We ran r2SCAN molecular dynamics on the S primary knock-on atom (PKA) in tungsten disulphide (2H polytype, bonded to 3 W, 150-atom cell at 0 K, at r2SCAN+rVV10's lattice, kicked about 3° off [10-10], 65° from pointing at a bonded neighbour, on a line that passes 1.4 Å from the W atom 3.7 Å ahead) and found that its farthest excursion of the struck atom (after a recoil of 22.6 eV) is 5.05 Å.